Computed values

Formula & Space group & System & Method & Remark & Result \\
\hline
Ge & Fd-3m & ordered alloy with Be substituting for 1 of 16 Ge atoms, cell formula Ge$_{15}$Be, SG R3m, charge 0, tensile axis [111], other σ$_{ij}$ = 0 & r²SCAN & - & distance between the Ge-Be neighbours that the load stretches most (at 0% tensile strain) 2.274 Å; distance between the Ge-Be neighbours that the load stretches most (at 1% tensile strain) 2.285 Å; distance between the Ge-Be neighbours that the load stretches most (at 2.5% tensile strain) 2.293 Å; distance between the Ge-Be neighbours that the load stretches most (at 5% tensile strain) 2.299 Å; distance between the Ge-Be neighbours that the load stretches most (at 7.5% tensile strain) 2.324 Å; distance between the Ge-Be neighbours that the load stretches most (at 10% tensile strain) 2.372 Å \\
single Os adatom on the Ru(10-10) surface & - & - & r²SCAN+rVV10 & this method missed its lab check on metal adatoms; functionals disagree on its spin; the slab's magnetism may be an artefact & adsorption energy from the free atom (negative if bound) -6.807 eV \\
bare anatase TiO$_{2}$(101) slab & - & ordered monolayer of the carboxylic acid C9H18O2 (R-COOH → RCOO* + H*, R = octyl, H* on a surface anion), 3.45 molecules per square nanometre, with 2 in the computational cell & optB88-vdW on rev-vdW-DF2 geometries & this kind of calculation missed its lab check; such changes were mostly too negative & change in work function on coating (the step in the vacuum level, with no band bending) -1.23 eV \\
clean Ir(111) & - & band of the skeletal bend at N bonded to two C and two Ir (mixed with the rock of CH3 bonded to N; the highest in wavenumber of 3 such; one mode per cell) at the reacting site after the step Hf(NMe2)4 → Hf(NMe2)3* + NMe2*, 1.0 nm² per periodic cell & PBEsol & not checked against measurements; the product may have lower forms & infrared intensity (per cell, field normal to the surface) 0.0 km/mol \\
amorphous InGaZnO_x (In/Ga/Zn molar ratio 2/1/3) & - & O atom (of those within 4 Å) whose 1s level changes most at interstitial H (charge -1) & HSE06 ΔSCF on r²SCAN geometries & not checked against measurements; a learned potential made the glass; without the cell's charged background, about 0.2 eV higher per unit of positive charge; some sites aren't minima in HSE06; some sites include a lasting rearrangement of the glass; most sites probably have a lower form & core-level O 1s binding-energy shift (relative to its element's mean in the defect-free film, mean over the 3 sites where it's bonded to 1 In, 1 Ga and 1 Zn) -0.54 eV; core-level O 1s binding-energy shift (relative to its element's mean in the defect-free film, mean over the 3 sites where it's bonded to 1 In, 1 Ga and 2 Zn) -0.13 eV; core-level O 1s binding-energy shift (relative to its element's mean in the defect-free film, mean over the 3 sites where it's bonded to 1 In and 3 Zn) 0.09 eV \\
OH-terminated α-cristobalite SiO$_{2}$(101) bearing 4.9 single Si–OH groups per square nanometer & - & N atom (in a molecule with no bond to the surface; bonded to 2 H and C; accepting an H bond from O) of intact adsorbed ethylenediamine, coverage = 0.61/nm2 & r²SCAN on r²SCAN+rVV10 geometries & - & Bader charge of N (ground state) -1.18 e; Bader charge of N (with the core hole, counting its charge) -1.19 e; adsorbate's gain of Bader electrons with the core hole (which overstates the charge transfer) 0.11 \\
gas-phase dissociative ionization e⁻ + Sc(OH)(OEt)2 → Sc(OH)(OEt) + OEt⁺ (rearranged) + 2 e⁻ & - & - & PBE0-D3(BJ)//ωB97X-D3(BJ) & not checked against measurements & thermochemical threshold energy at 0 K 11.06 eV \\
As_Ga defect near the Al$_{2}$O$_{3}$-on-In$_{0.5}$Ga$_{0.5}$As(110) interface & - & 5.0 Å toward the In$_{0.5}$Ga$_{0.5}$As interior from interface 2, at the lower (110) face of In$_{0.5}$Ga$_{0.5}$As against Al$_{2}$O$_{3}$, 4 As neighbour shell & HSE06 & one site in one model; this method missed its lab check & effective correlation energy U (charge +1) 0.30 eV \\
orthorhombic HfO$_{2}$ & Pca2$_{1}$ & Y$_{\mathrm{Hf}}$-Mg$_{\mathrm{Hf}}$ associate, charge-state-specific ground-state geometry & HSE06 & the supercell may bias an open shell's anisotropy; not checked against measurements & change in formation energy at a hydrostatic volume change of -1.5% (charge 0) 157 meV; change in formation energy at a hydrostatic volume change of +1.5% (charge 0) -161 meV; change in formation energy at -2% biaxial strain in the (001) plane (charge 0) 57 meV; change in formation energy at +2% biaxial strain in the (001) plane (charge 0) -109 meV; change in formation energy at -1% strain under uniaxial stress along [100] (charge 0) -84 meV; change in formation energy at +1% strain under uniaxial stress along [100] (charge 0) 76 meV \\
zincblende GaAs & F-43m & Au$_{\mathrm{Ga}}$, charge-state-specific ground-state geometry & r²SCAN & the spin is unsure & lowest principal value of the elastic dipole (positive if it expands the crystal) (charge 0) -1.0 eV; middle principal value of the elastic dipole (positive if it expands the crystal) (charge 0) 0.0 eV; highest principal value of the elastic dipole (positive if it expands the crystal) (charge 0) 6.4 eV \\
oxygen vacancy (V_O) in amorphous indium gallium zinc oxide with In:Ga:Zn = 1:3:6 & - & mean across sites & HISS + transition-state theory with r²SCAN prefactors & a learned potential made the glass; not checked against measurements & log10 of the lowest-barrier hop's rate per second (charge +2, the vacancy moves, at 100 °C) 1.6; log10 of the lowest-barrier hop's rate per second (charge +2, the vacancy moves, at 250 °C) 4.9; log10 of the lowest-barrier hop's rate per second (charge +2, the vacancy moves, at 400 °C) 6.7 \\
rock-salt MgO with 4 Al for Mg and 2 Mg vacancies per 16 formula units & - & most favorable arrangement found, cell and ions relaxed, space group C2/m, referred to pseudo-cubic axes a ≤ b ≤ c & r²SCAN+rVV10 & this method missed its lab check & soft-mode frequency along a 147 cm-1; soft-mode frequency along b 298 cm-1; soft-mode frequency along c 261 cm-1; soft-mode share of the ionic permittivity along a 0.78; soft-mode share of the ionic permittivity along b 0.11; soft-mode share of the ionic permittivity along c 0.16 \\
rhombohedral AlF$_{3}$ & - & Er$_{\mathrm{Al}}$ & HSE06 & this charge state isn't settled & distance from the Er atom to its nearest neighbour, F (charge 0) 2.10 Å; displacement of the Er atom from the lattice site (charge 0) 0.00 Å \\
normal spinel Al$_{2}$MgO$_{4}$ & - & Nb$_{\mathrm{Mg}}$, Δμ$_{i}$ = 0 for all elements, relative to the elemental phases & HSE06 & a hybrid suits this metal reservoir poorly; not checked against measurements & formation energy with Fermi level in mid gap 3.25 eV; most stable charge with Fermi level in mid gap 2 e; formation energy with Fermi level at valence band top (charge +3) -6.93 eV; formation energy with Fermi level at valence band top (charge +2) -3.93 eV; formation energy with Fermi level at valence band top (charge +1) -0.12 eV; formation energy with Fermi level at valence band top (charge 0) 5.95 eV \\
monoclinic BiSbTe$_{3}$ & P2/m & Pt$_{\mathrm{Bi}}$, alloy with an ordered atomic arrangement & HSE06 & an unsure finite-size correction; spin-orbit coupling matters here, and is left out; less sure for a partly filled d or f shell; this method missed its lab check & transition level above valence band (+1/-1) 0.37 eV; transition level below conduction band (+1/-1) 0.27 eV \\
orthorhombic TiSi$_{2}$ & Fddd & v$_{\mathrm{Si}}$-C$_{\mathrm{i}}$ associate, a < b < c & r²SCAN & - & relaxation volume (192-site supercell) -1.4 Å³; distance from the defect atom to the nearest Si atom 1.92 Å; distance from the C defect atom to the center of the vacant site 1.73 Å; Bader charge of the C defect atom -2.54 e \\